Calculated properties

crystal, symmetry, case, method, remark, result
"(100)-oriented Si0.5Ge0.5 (2×1 surface reconstruction, termination of 1 H/dimer atom)", -, "one impact of a neutral 25 eV Ar atom, normal incidence, aimed 0.1 Å from the highest Si atom, on a line passing 0.50 Å from an H 1.4 Å above the top and 0.10 Å from an Si at the top, slab at 0 K", RPBE on r²SCAN geometries, "not checked against measurements; a longer run might end differently; not converged with the k-mesh; one trajectory, not a mean", "permanent energy change of the relaxed substrate and any sputtered or scattered species at rest, referenced to the unbombarded substrate and free projectile 6.01 eV"
"Si(100)-(2×1), with one OH and one H on each dimer, and every OH on the same side of the row", -, "S atom (in Cl2S, which has no bond to the surface; bonded to 2 Cl) of reacted SOCl2 (split into Cl2S (with no bond to the surface) and O (on Si)), coverage 0.85 per nm²", HSE06 ΔSCF on r²SCAN+rVV10 geometries, "its lab check passed, but had no case like this; the surface is metastable, as it has a lower form; other products may be lower; less sure, as electrons probably drifted into a level that the hole pulls down; a charge-transfer final state, so the main line may lie higher", "EB(S 2p3/2) (adsorbate-free surface E_vac = 0, calibrated to one experimental line) 169.21 eV"
NbCl5 on clean CoSi2(111) with a Si-Co-Si trilayer termination, -, "adsorbed without dissociation, 0.91/nm²", vdW-DF2, "not checked against measurements; partly dissociated, with a bond stretched by over 18%; at best metastable, as a reacted form is lower in r2SCAN+rVV10", adsorption energy (negative if bound) 0.18 eV
subsurface interstitial B under the Si-terminated hexagonal MoSi2(10-11) surface, -, "1.4 boron atoms per nm², in the most stable of the sites lying 2.15 to 4.3 Å under the surface", rev-vdW-DF2, this method missed its lab check on pure metals, energy of absorption per B atom from BH3 gas with release of 3/2 H2 gas (negative if exothermic) 0.29 eV; energy relative to adsorbed B 1.17 eV
gaseous BMe3(SMe2), -, name: (dimethyl sulfide)trimethylboron, binary-encounter-Bethe (BEB) theory on G0W0 levels//ωB97X-D3(BJ), this method missed its lab check, maximum of the total ionization cross section σ_ion(E) for electron collisions 22.8 Å²
"slab model of the orthorhombic Pbcn HfO2 (011) surface (free-standing, 8 cation layers)", -, "reference cell for hkl: 4.9 × 5.7 × 5.2 Å, adsorbate loading per face: 2 H2O per 38 Å²", r²SCAN+rVV10, not checked against measurements; sensitive to the arrangement of H, average cation Bader charge in cation layer 1 (counted from the surface with the higher vacuum level) 2.64 e; average cation Bader charge in cation layer 2 (counted from the surface with the higher vacuum level) 2.67 e; average cation Bader charge in cation layer 3 (counted from the surface with the higher vacuum level) 2.67 e; average cation Bader charge in cation layer 4 (counted from the surface with the higher vacuum level) 2.67 e; average cation Bader charge in cation layer 5 (counted from the surface with the higher vacuum level) 2.67 e; average cation Bader charge in cation layer 6 (counted from the surface with the higher vacuum level) 2.67 e
BAs, F-43m, "Cd on B's site at the As core of the 90° Shockley partial, Burgers vector 1/6⟨112⟩, line along ⟨110⟩, glide plane (111), core structure: glide set, with the double-period reconstruction, one defect per 13.5 Å of line", HSE06 on r²SCAN geometries, not checked against measurements, "most stable charge state at the dislocation core with the Fermi level 46% of the way up the gap -1 e; most stable charge state in the bulk with the Fermi level 46% of the way up the gap -1 e; 0/-1 charge-state transition energy in the bulk crystal, away from the dislocation, referenced to the bulk valence band edge 0.25 eV"
bare Mo(110) slab, -, "surface Mo atom (bonded to 10 Mo, and to 3 C and Co of the adsorbate; 0.5 Å above the adsorbate-free surface's top heavy atom) beside intact adsorbed dicobalt hexacarbonyl tert-butylacetylene, at a coverage of 0.65/nm²", RPBE ΔSCF on r²SCAN+rVV10 geometries, "its lab check passed, but had no case like this; partly dissociated, with a bond stretched by over 18%", BE(Mo 3d5/2) relative to the Fermi edge with single-line experimental calibration 227.93 eV; Mo 3d5/2 binding energy shift relative to the substrate peak 0.03 eV